gaseous GeI, name: iodogermylidyne radical; ωB97M-V//ωB97X-D3(BJ); Ge 4p weight in the excess-electron MO of the relaxed anion: 91 %; I 5p weight in the excess-electron MO of the relaxed anion: 8 %; √⟨r²⟩ of the excess-electron orbital at the anion's equilibrium structure: 2.0 Å
gaseous Ge(NHMe)(NEtMe), name: (ethylmethylamido)(methylamido)germanium; ωB97M-V//ωB97X-D3(BJ) (remark: the ion is at best metastable); Ge 4p weight in the excess-electron MO of the relaxed anion: 83 %; N 2p weight in the excess-electron MO of the relaxed anion: 8 %; weight of the relaxed anion's excess-electron orbital outside the span of the occupied free-atom shells: 4 %; √⟨r²⟩ of the excess-electron orbital at the anion's equilibrium structure: 2.4 Å